PBEsol predicts that PbSb3 (space group R-3m) has an enthalpy of formation of 0.0 eV per atom.
HSE06+D3 predicts that PF3 (space group Ama2, No. 40) (-1.5% biaxial strain in the (100) plane) has a CBM effective mass of 1.74 m_0.
PET-MAD-S 1.6 (machine-learned potential) gives Ba5CuZn4 (space group P4/mmm, No. 123) an enthalpy of formation of -0.1 eV per atom.
vdW-DF-cx gives CaCuO2 (space group Cmmm, No. 65) (+1% uniaxial strain along [001]) a density of states within about 0.2 eV of the Fermi energy of 0.265 states/eV per atom.
PBEsol predicts that WLi6 (space group Fm-3m) (remark: doubtful: a missing or small moment may come from starting with too little spin, or none) has a softest optical mode frequency at q = 0 (negative if unstable) of -183.9 1/cm.
PET-OMAD-S+D3(BJ) (machine-learned potential) gives InGa6N7 (space group R3m, No. 160) a compression modulus of 177 GPa.
r2SCAN+rVV10 predicts that MnAu3Mg (space group P21/m) has a magnetization M of 0.9 μB per atom.
r²SCAN gives Pd2AuTe6 (space group P-31m, No. 162) (+2.4% biaxial strain in the (0001) plane, other dimensions held) a density of states within about 0.2 eV of the Fermi energy of 0.528 states/eV per atom, a total energy per atom referenced to zero strain of 14.43 meV atom⁻¹ and an average in-plane normal stress (+ tensile, − compressive) of 3.541 GPa.
B3PW91 predicts that Ba2CuAgSb2 (space group P-6m2) (+2% uniaxial strain along [11-20]) has a theoretical smallest direct gap of 1.286 eV.
PBEsol+DMFT gives LaCuF6 (space group R-3m, No. 166) a largest lasting magnetic moment of any d shell in the paramagnetic regime of 1.787 Bohr magnetons and a max. instantaneous d moment of 1.836 Bohr magnetons.
PBEsol gives Al3In3Se2S4 (space group P1, No. 1) a mean atomic volume of 21 Å3/atom.
SCAN predicts that B2 TiRu (space group Pm-3m) has a density of states within about 0.2 eV of the Fermi energy of 0.209 states/eV per atom and a mean carrier speed at the Fermi energy of 7.679 10⁵ m/s.